Computed values

DFT-LDA gives PbGe2SeTe2 in P3m1 an average electron effective mass of 0.20 m_0.

r2SCAN meta-GGA gives AsNbO4 in Cmc21 an average electron effective mass of 2.00 m_0.

DFT-LDA predicts that NbNa2RbO4 in I-42m has an average electron effective mass of 0.65 m_0.

HSE06 hybrid DFT predicts that SnHgAg2S2TeSe in Cm has an average electron effective mass of 0.09 m_0.